Density: theory against experiment

### alunite (KAl3(SO4)2(OH)6)
| source | value | notes |
|---|---|---|
| r²SCAN | 2.83 g/cm³ | calculated |
| lab | 2.822 g/cm³ | alunite, 298 K, X-ray |
| lab | 2.7 g/cm³ | - |
| lab | 2.75 g/cm³ | alunite |

### Rb2Be(SO4)2·2H2O (P21/c)
| source | value | notes |
|---|---|---|
| r²SCAN | 2.72 g/cm³ | calculated |
| lab | 2.722 g/cm³ | calculated from X-ray cell |

### PrNi5 (P6/mmm)
| source | value | notes |
|---|---|---|
| GGA-PBEsol | 9.143 g/cm³ | calculated |
| r²SCAN | 8.68 g/cm³ | calculated |
| lab | 8.55 g/cm³ | CaCu5 type, X-ray density from lattice constants |

### Tl4PbSe3 (P4/ncc)
| source | value | notes |
|---|---|---|
| r2SCAN+rVV10 | 9.1 g/cm³ | calculated |
| lab | 9.05 g/cm³ | tetragonal, experimental density |
| lab | 9.067 g/cm³ | tetragonal, calculated from lattice parameters, X-ray |